First-principles data

According to r2SCAN+rVV10//rev-vdW-DF2, AlH3(N(CH3)3) adsorbed on Al/Co-terminated CoAl(110) precovered with 14.3 Al per nm² (simulation cell of 0.91 nm² in the surface plane) (remark: the same calculation in rev-vdW-DF2 missed its lab check on clean surfaces; it may split as it lands; the slab's lower magnetic state isn't used) has a ΔE$_{ads}$ relative to the clean surface (positive = weaker adsorption) of 2.06 eV.
At the r2SCAN+rVV10//rev-vdW-DF2 level, atomic H adsorbed on Ni/Si-terminated NiSi(111) precovered with 1.9 Me-amd per nm² (1.54 nm² cell, Me-amd: N,N'-dimethylacetamidinate) (remark: the same calculation in rev-vdW-DF2 missed its lab check on clean surfaces; the search may have missed a lower arrangement of the layer; the clean surface's cell may differ in width) shows a ΔE$_{ads}$ relative to the clean surface (positive = weaker adsorption) of 0.05 eV.
At the rev-vdW-DF2 level, SiH3 adsorbed on Ru(0001) precovered with 1.3 hfac per nm² (1.59 nm² cell, hfac: hexafluoroacetylacetonate) (remark: this method missed its lab check on clean surfaces; the clean surface's cell may differ in width) shows a ΔE$_{ads}$ relative to the clean surface (positive = weaker adsorption) of -0.02 eV.
According to optB88-vdW//rev-vdW-DF2, H adatom on Rh(211) with 2.2 MeCp per nm² preadsorbed (simulation cell of 1.78 nm² in the surface plane) (remark: the same calculation in rev-vdW-DF2 missed its lab check on clean surfaces; the clean surface's cell may differ in width) has a ΔE$_{ads}$ relative to the clean surface (positive = weaker adsorption) of 0.07 eV.
At the optB88-vdW//rev-vdW-DF2 level, SiH$_{2}$I$_{2}$* on Si-terminated PtSi(011) (b < a < c) at a preadsorbed Si coverage of 15.8 nm⁻² (simulation cell of 1.58 nm² in the surface plane) (remark: the same calculation in rev-vdW-DF2 missed its lab check on clean surfaces; the search may have missed a lower arrangement of the layer; it binds differently on the clean surface) shows a ΔE$_{ads}$ relative to the clean surface (positive = weaker adsorption) of -0.07 eV.
At the RPBE//rev-vdW-DF2 level, HCHO(ads) on Ir(111) at a preadsorbed hfac coverage of 1.9 nm⁻² (1.61 nm² cell, hfac: hexafluoroacetylacetonate) (remark: the same calculation in rev-vdW-DF2 missed its lab check on clean surfaces; an adsorbed state may be short-lived; the clean surface's cell may differ in width) shows a ΔE$_{ads}$ relative to the clean surface (positive = weaker adsorption) of 0.21 eV.
At the r2SCAN+rVV10//rev-vdW-DF2 level, Mo(N(CH$_{3}$)$_{2}$)4 adsorbed on H-precovered Mo(321) (10.8 H/nm²) (simulation cell of 1.67 nm² in the surface plane) (remark: the same calculation in rev-vdW-DF2 missed its lab check on clean surfaces; an adsorbed state may be short-lived) shows a ΔE$_{ads}$ relative to the clean surface (positive = weaker adsorption) of 1.49 eV.
At the r2SCAN+rVV10//rev-vdW-DF2 level, MoH2Cp2 adsorbed on Si-terminated tetragonal MoSi2(112) precovered with 3.6 N(CH3)2 per nm² (simulation cell of 1.65 nm² in the surface plane) (remark: the same calculation in rev-vdW-DF2 missed its lab check on clean surfaces; an adsorbed state may be short-lived; it binds differently on the clean surface) shows a ΔE$_{ads}$ relative to the clean surface (positive = weaker adsorption) of 0.75 eV.